First-principles data

- pristine Ru(0001) slab, band of the antisymmetric W-C stretch of C bonded to O and W (one mode per cell) at the reacting site before the step W(CO)5* → W(CO)4* + CO* (earlier: W(CO)6 dissociates at its bond to CO), lateral cell size 1.0 nm²: rev-vdW-DF2 (remark: not checked against measurements) infrared intensity (per cell, field normal to the surface) 0.0 km/mol
- carbon [Fd-3m, No. 227], Ni_C center, charge -1, spin 3/2, about Td symmetry, nucleus: Ni with 4 C at 1.77 Å, part of the defect and with the most spin: hybrid DFT (HSE06) (remark: transition-metal guests' couplings missed their lab check; much of the isotropic part may be the PAW potential's error; the orbital term is left out, and may be large) isotropic ⁶¹Ni hyperfine coupling a 33.3 MHz
- rutile germanium dioxide [P4_2/mnm, No. 136], substitutional vanadium impurity at the germanium site: r²SCAN with HSE06 band edges (remark: this method missed its lab check) highest stable charge 1 e, lowest stable charge -1 e
- the reaction Rh(acac)3* → Rh(acac)2* + acac* on Rh(211) precovered with 11.2 B per nm², 1.78 nm² cell, acac: acetylacetonate: harmonic transition-state theory on r²SCAN+rVV10//rev-vdW-DF2 (remark: the same calculation in rev-vdW-DF2 missed its lab check on clean surfaces' barriers; the surface itself rearranges; the energy of spin polarization is rev-vdW-DF2's; DFT didn't follow the whole path; the slab's lower magnetic state isn't used; may be too fast, as any rise to the separated fragments isn't counted) log10 of the forward rate constant in s⁻¹ (200 °C) 0.3, log10 of the forward rate constant in s⁻¹ (300 °C) 2.6, log10 of the forward rate constant in s⁻¹ (400 °C) 4.2
- P42/nmc ZrO2 containing 3.12 cation% La, 3.12 cation% Sc and compensating vacancies on 1.56% of O sites, unstressed, disorder represented by a single Zr30LaScO63 quasirandom cell: DFT (LDA) (remark: not checked against measurements) mean optical permittivity 5.54
- antipolar orthorhombic HfO2 (space group Pbca) in which yttrium substitutes for 6.25% of the cations and hydrogen for 3.12% of the anions, unstressed, disorder represented by a single Hf30Y2O62H2 quasirandom cell: r²SCAN+rVV10 volume per cation site 33.16 Å³
- c-boron phosphide, K_i center: DFT (r2SCAN) (remark: this charge state isn't settled) distance from the K atom to its nearest neighbour, B (charge 0) 2.32 Å
- platinum [Fm-3m, No. 225], I_i center, lowest-energy site, I coordinated by 9 Pt, host Pt pushed off lattice sites: DFT (r2SCAN) (remark: run without spin, though r2SCAN would give the crystal moments) vibrational energy ħω of I in the fixed host (lowest of three modes) 19 meV, vibrational energy ħω of I in the fixed host (middle of three modes) 19 meV, vibrational energy ħω of I in the fixed host (highest of three modes) 29 meV
- BaF2 [Fm-3m], fluorite-type structure, in shear on (001) along [110], other stresses relaxed: DFT (r2SCAN) (remark: past the first instability in r2SCAN) distance between the F-F neighbours that the load stretches most (at 24.5% shear strain) 3.473 Å, distance between the F-F neighbours that the load stretches most (at 28% shear strain) 3.607 Å, distance between the F-F neighbours that the load stretches most (at 31.5% shear strain) 3.759 Å
- wurtzite aluminum nitride, Mg_Al-Zn_Al complex, charge -1, spin 1/2, about Cs symmetry, nucleus: N with 3 Al at 1.85 to 1.88 Å and 1 Zn at 1.99 Å, 3.2 Å from the atom with the most spin, mean of 2 alike: r²SCAN on HSE06 geometries (remark: in a test radical the isotropic part was over 25% off the all-electron value) isotropic ¹⁴N hyperfine coupling a 5.50 MHz, axial ¹⁴N hyperfine coupling b (A∥ = a + 2b) 3.93 MHz
- (0001) surface of β-Si3N4 bearing 6.0 OH and 6.0 NH per nm², one impact of a neutral 25 eV Ar atom, along the surface normal, aiming point 0.1 Å from the uppermost Si atom, trajectory missing O 1.2 Å above the top by 0.96 Å and H 1.1 Å above the top by 1.84 Å, 0 K slab, depth d > 0 below the host's highest atom, d < 0 above it: r²SCAN molecular dynamics (remark: the total energy wasn't well conserved; one trajectory, not a mean) gain in potential energy (at 161 fs) 8.35 eV, gain in potential energy (at 201.1 fs) 6.68 eV
- cyclo[CH2CH2CHCHCH2CHCHCH]/θ-CuAl2(101), Al/Cu termination: rev-vdW-DF2 shortest bond from adsorbate C to surface Al 2.03 Å, shortest bond from adsorbate C to surface Cu 2.31 Å, longest C-C bond length within the adsorbate 1.55 Å
- amorphous InGaZnO4 (cooled at 270 K/ps), O atom (bonded to 2 In and 1 Zn; to 2 In and 2 Zn without the defect; 2.32 Å from the defect) at an O vacancy with one H 4.0 Å away (charge -1; as H on metal; the missing O was bonded to 2 In and 1 Ga; the metals nearest to the vacant site are Zn at 1.7 Å, In at 2.0 Å, In at 2.5 Å, Zn at 3.0 Å and Ga at 3.5 Å): DFT (r2SCAN) (remark: not checked against measurements; a learned potential made the glass; it may ionize in a larger cell; metals trap two of the electrons, and in HSE06 such forms are almost never as stable as charge +1; without the cell's charged background, about 0.2 eV higher per unit of positive charge; with the core hole its sign may differ) initial-state O 1s binding-energy shift (relative to its element's mean in the defect-free film) -0.32 eV, initial-state O 1s binding-energy shift (relative to the same atom without the defect) 0.25 eV
- α-cristobalite SiO2(101) with 4.9 F per nm², ligand transfer F* + TiBr4 → Br* + TiFBr3, which hands Br to a top Si atom (originally bonded to 3 O and 1 F), 1.63 nm² cell: r²SCAN+rVV10 (remark: not checked against measurements) adsorption energy before reaction (negative if bound) -0.38 eV, reaction energy (from the separated reactants to the separated products) 0.44 eV, reaction energy (from the separated reactants to the adsorbed products, before desorption) -0.04 eV, desorption energy of the gaseous product 0.48 eV
- glassy CaMgSi2O6, one H2 molecule, at one cell's bottleneck, in a ring of 4 Ca, 1 Mg, 1 Si and 6 O atoms, centred 1.93 Å from the nearest atom of the undisturbed glass, closest contact H to O 2.01 Å: r²SCAN+rVV10 (remark: not checked against measurements; a learned potential made the glass) barrier to permeation (highest point of the easiest path through the glass, relative to the free gas) 0.79 eV, barrier to diffusion (highest point of the easiest path through the glass, relative to the lowest site) 0.84 eV, zero-point correction to the barrier to permeation 0.19 eV
- monoclinic ZrO2 [P21/c], interstitial O, net spin 0 μB at charge +2 and 1 μB at charge +1: HSE06 + one-dimensional multiphonon theory (remark: a lower electronic state was found; one charge is never the lowest (negative U); the carrier changes its orbital on the way; the host also self-traps holes; such values missed their lab check badly, and real capture can be far faster) direct multiphonon capture cross-section at 300 K (hole capture at charge +1) 4.1e-19 cm², direct multiphonon capture cross-section at 150 K (hole capture at charge +1) 3.6e-21 cm², direct multiphonon capture cross-section at 450 K (hole capture at charge +1) 3.8e-18 cm², direct multiphonon capture coefficient at 300 K (hole capture at charge +1) 2.6e-12 cm³/s, activation energy of the capture cross-section near 300 K (hole capture at charge +1) 0.16 eV